Calculated properties

compound  symmetry  functional  quadrupole coupling size (Zn) [MHz]  highest NQR line (Zn) [MHz]
MgZn6Ga8  R-3  r2SCAN meta-GGA  7.90  2.17